DFT results

amorphous phase of In-Ga-Zn-O with 1:4:1 cation stoichiometry, Ga atom (bonded to 4 O; to 5 O without the defect; 2.31 Å from the defect) at an O vacancy with one H 3.1 Å away (charge -1; as H on metal; the missing O was bonded to 3 Ga; the metals nearest to the vacant site are Ga at 1.6 Å, Ga at 2.3 Å, Ga at 2.6 Å, Ga at 3.0 Å and Zn at 3.2 Å) | r²SCAN (remark: not checked against measurements; a learned potential made the glass; it may ionize in a larger cell; metals trap two of the electrons, and in HSE06 such forms are almost never as stable as charge +1; includes a lasting rearrangement of the glass; without the cell's charged background, about 0.2 eV higher per unit of positive charge; with the core hole its sign may differ) | initial-state gallium 1s core-electron binding energy minus its mean value in the film without defects 0.03 eV | initial-state Ga 1s core-level shift (CLS) from the same atom's binding energy in the pristine structure 0.22 eV
amorphous Ga-Zn oxide (Ga:Zn = 5:1), Ga atom (with a share of the trapped electrons; neighbours O at 1.85, 1.90 and 1.95 Å; nearest metal Ga at 2.39 Å; 1.49 Å from the defect) at an O vacancy (charge 0; the missing O was bonded to 3 Ga; nearest metals Ga at 1.5 Å, Ga at 1.6 Å, Ga at 2.8 Å, Ga at 3.1 Å and Ga at 3.7 Å) | r²SCAN (remark: not checked against measurements; a learned potential made the glass; with the core hole its sign may differ) | initial-state gallium 1s core-electron binding energy minus its mean value in the film without defects 0.14 eV | initial-state Ga 1s core-level shift (CLS) from the same atom's binding energy in the pristine structure 0.36 eV
amorphous In-Ga-Zn oxide (In:Ga:Zn = 3:2:1), Ga atom (bonded to 5 O; to 4 O without the defect; 2.49 Å from the defect) at interstitial H (charge -1; as a hydroxyl; nearest metals Ga at 2.3 Å, In at 2.5 Å, Ga at 2.5 Å, In at 2.6 Å and In at 2.9 Å) | r²SCAN (remark: not checked against measurements; a learned potential made the glass; metals trap two of the electrons, and in HSE06 such forms are almost never as stable as charge +1; includes a lasting rearrangement of the glass; without the cell's charged background, about 0.2 eV higher per unit of positive charge; with the core hole its sign may differ) | initial-state gallium 1s core-electron binding energy minus its mean value in the film without defects -0.36 eV | initial-state Ga 1s core-level shift (CLS) from the same atom's binding energy in the pristine structure -0.18 eV
amorphous In-Ga-Zn oxide (In:Ga:Zn = 1:2:1), Ga atom (bonded to 4 O; 3.41 Å from the defect) at an O vacancy holding two H (charge 0; as two H on metals; the missing O was bonded to 2 In, 1 Ga and 1 Zn; nearest metals Zn at 2.1 Å, In at 2.2 Å, Ga at 2.3 Å, In at 2.4 Å and In at 3.3 Å) | r²SCAN (remark: not checked against measurements; a learned potential made the glass; with the core hole its sign may differ) | initial-state gallium 1s core-electron binding energy minus its mean value in the film without defects -0.47 eV | initial-state Ga 1s core-level shift (CLS) from the same atom's binding energy in the pristine structure -0.27 eV
amorphous indium gallium oxide with an atomic In:Ga ratio of 1:1, Ga atom (bonded to 4 O; 2.29 Å from the defect) at an O vacancy holding one H (charge -1; as H on metal; the missing O was bonded to 2 In and 1 Ga; nearest metals Ga at 1.5 Å, In at 1.8 Å, In at 2.3 Å, Ga at 3.0 Å and Ga at 3.3 Å) | r²SCAN (remark: not checked against measurements; a learned potential made the glass; it may ionize in a larger cell; metals trap two of the electrons, and in HSE06 such forms are almost never as stable as charge +1; without the cell's charged background, about 0.2 eV higher per unit of positive charge; with the core hole its sign may differ) | initial-state gallium 1s core-electron binding energy minus its mean value in the film without defects -0.30 eV | initial-state Ga 1s core-level shift (CLS) from the same atom's binding energy in the pristine structure -0.02 eV
amorphous gallium zinc oxide with an atomic Ga:Zn ratio of 1:1, Ga atom (bonded to 5 O; to 4 O without the defect; 3.89 Å from the defect) at an O vacancy holding two H (charge +2; as one H on metal and a hydroxyl; the missing O was bonded to 2 Ga and 1 Zn; nearest metals Ga at 1.9 Å, Ga at 1.9 Å, Ga at 3.5 Å, Zn at 3.8 Å and Ga at 3.8 Å) | r²SCAN (remark: not checked against measurements; a learned potential made the glass; includes a lasting rearrangement of the glass; without the cell's charged background, about 0.2 eV higher per unit of positive charge; with the core hole its sign may differ) | initial-state gallium 1s core-electron binding energy minus its mean value in the film without defects 0.10 eV | initial-state Ga 1s core-level shift (CLS) from the same atom's binding energy in the pristine structure 0.06 eV
amorphous indium gallium oxide with an atomic In:Ga ratio of 1:5, Ga atom (bonded to 6 O; to 5 O without the defect; 2.67 Å from the defect) at interstitial H (charge -1; as a hydroxyl; nearest metals Ga at 2.3 Å, Ga at 2.7 Å, Ga at 2.7 Å, Ga at 2.7 Å and In at 2.8 Å) | r²SCAN (remark: not checked against measurements; a learned potential made the glass; metals trap two of the electrons, and in HSE06 such forms are almost never as stable as charge +1; includes a lasting rearrangement of the glass; without the cell's charged background, about 0.2 eV higher per unit of positive charge; with the core hole its sign may differ) | initial-state gallium 1s core-electron binding energy minus its mean value in the film without defects -0.36 eV | initial-state Ga 1s core-level shift (CLS) from the same atom's binding energy in the pristine structure -0.16 eV
amorphous gallium zinc oxide with an atomic Ga:Zn ratio of 2:1, Ga atom (bonded to 4 O; 3.28 Å from the defect) at interstitial H (charge -1; as H on metal; nearest metals Zn at 1.7 Å, Zn at 1.7 Å, Ga at 2.5 Å, Ga at 3.1 Å and Ga at 3.3 Å) | r²SCAN (remark: not checked against measurements; a learned potential made the glass; usually not the lowest form at this charge; includes a lasting rearrangement of the glass; without the cell's charged background, about 0.2 eV higher per unit of positive charge; with the core hole its sign may differ) | initial-state gallium 1s core-electron binding energy minus its mean value in the film without defects -0.38 eV | initial-state Ga 1s core-level shift (CLS) from the same atom's binding energy in the pristine structure -0.22 eV
amorphous In-Ga oxide (In:Ga = 1:2), Ga atom (bonded to 5 O; 3.72 Å from the defect) at an O vacancy holding one H (charge -1; as H on metal; the missing O was bonded to 2 In and 2 Ga; nearest metals In at 1.8 Å, Ga at 2.0 Å, In at 2.1 Å, Ga at 2.5 Å and Ga at 3.7 Å) | r²SCAN (remark: not checked against measurements; a learned potential made the glass; metals trap two of the electrons, and in HSE06 such forms are almost never as stable as charge +1; without the cell's charged background, about 0.2 eV higher per unit of positive charge; with the core hole its sign may differ) | initial-state gallium 1s core-electron binding energy minus its mean value in the film without defects -0.21 eV | initial-state Ga 1s core-level shift (CLS) from the same atom's binding energy in the pristine structure -0.15 eV
amorphous Ga2O3 (a-Ga2O3), Ga atom (bonded to 5 O; 2.89 Å from the defect) at interstitial H (charge +1; as a hydroxyl; nearest metals Ga at 2.5 Å, Ga at 2.5 Å, Ga at 2.8 Å, Ga at 2.9 Å and Ga at 3.2 Å) | r²SCAN (remark: not checked against measurements; a learned potential made the glass; includes a lasting rearrangement of the glass; without the cell's charged background, about 0.2 eV higher per unit of positive charge; with the core hole its sign may differ) | initial-state gallium 1s core-electron binding energy minus its mean value in the film without defects 0.47 eV | initial-state Ga 1s core-level shift (CLS) from the same atom's binding energy in the pristine structure 0.11 eV
amorphous phase of In-Ga-Zn-O with 2:3:1 cation stoichiometry, Ga atom (bonded to 4 O; 2.29 Å from the defect) at interstitial H (charge -1; as a hydroxyl; nearest metals Ga at 2.3 Å, Ga at 2.3 Å, Ga at 2.7 Å, In at 2.8 Å and In at 2.9 Å) | r²SCAN (remark: not checked against measurements; a learned potential made the glass; metals trap two of the electrons, and in HSE06 such forms are almost never as stable as charge +1; without the cell's charged background, about 0.2 eV higher per unit of positive charge; with the core hole its sign may differ) | initial-state gallium 1s core-electron binding energy minus its mean value in the film without defects 0.52 eV | initial-state Ga 1s core-level shift (CLS) from the same atom's binding energy in the pristine structure 0.41 eV
amorphous gallium zinc oxide with an atomic Ga:Zn ratio of 1:2, Ga atom (with a share of the trapped electrons; neighbours O at 1.83, 1.89 and 1.96 Å; nearest metal Zn at 2.55 Å; 1.4 Å from the defect) at an O vacancy (charge 0; the missing O was bonded to 1 Ga and 3 Zn; nearest metals Ga at 1.4 Å, Zn at 1.6 Å, Zn at 2.2 Å, Zn at 2.3 Å and Zn at 3.2 Å) | r²SCAN (remark: not checked against measurements; a learned potential made the glass; with the core hole its sign may differ) | initial-state gallium 1s core-electron binding energy minus its mean value in the film without defects -0.51 eV | initial-state Ga 1s core-level shift (CLS) from the same atom's binding energy in the pristine structure 0.16 eV